Simulation summary

| crystal | case | functional | remark | result |
|---|---|---|---|---|
| titanium cluster containing 6 atoms, supported on copper(100) | lowest in energy among the heaped or upright isomers | r2SCAN+rVV10 | - | d_min(Ti-Ti) in the cluster 2.52 Å; minimum distance to surface Cu atoms 2.48 Å; net Bader charge of the cluster 3.21 e; ms of the cluster (Hirshfeld, net) 2.6 μB; cluster/support interaction energy with the isolated cluster kept at its adsorbed geometry (positive for attraction) 13.08 eV |
| gas-phase dissociative ionization e⁻ + NiPr2 → NiPr⁺ (rearranged) + iPr + 2 e⁻ | parent molecule: diisopropylaminyl radical | CCSD(T)//ωB97X-D3(BJ) | not checked against measurements | thermodynamic threshold (T = 0 K) 9.61 eV |
| t-ZrO2:Ba (P42/nmc) with 6.25% Ba on the cation sublattice and 3.12% charge-compensating V_O on the O sublattice | -2% biaxial strain relative to the polar phase's (111) plane, lowest-energy orientation for this phase, one Zr30Ba2O62 SQS cell | DFT (r2SCAN) | the same calculation in r2SCAN+rVV10 missed its lab check; the tetragonal cell is distorted, and is tetragonal only on average | orientationally averaged static dielectric constant, clamped cell 31.2; static permittivity normal to the film at fixed strain, with its fourfold axis at about 55° to the film's normal 32.2; smallest principal component of the clamped static dielectric tensor 23.1; middle principal static relative permittivity at fixed strain 33.6; highest principal static k value at fixed strain 36.9 |
| the reactant complex of the gas-phase oxidative addition Ru(C2H5)Cp(CO) + NH3 → RuH(C2H5)(NH2)Cp(CO) | singlet | PBE0-D3(BJ)//ωB97X-D3(BJ) | not checked against measurements | relative enthalpy ΔH at 298 K (isolated reactants taken as zero) -49.1 kJ mol⁻¹ |